Computed values

[r2SCAN] SrCrZr2N4 (space group Cmcm): Sr 4d partial density of states at the Fermi level per eV per Sr atom = 0.16, Cr 3d partial density of states at the Fermi level per eV per Cr atom = 0.83, Zr 4d partial density of states at the Fermi level per eV per Zr atom = 0.45, N 2p partial density of states at the Fermi level per eV per N atom = 0.13
[r2SCAN] leucophane (NaCaBeSi2O6F): bulk modulus B0 = 102 GPa